Calculated properties

Within r²SCAN, HfZrTiN (Cm) (1 + 1 superlattice) is found to have a mean nearest-neighbour (NN) separation for zirconium of 2.281 Å and a mean nearest-neighbour (NN) separation for titanium of 2.119 Å.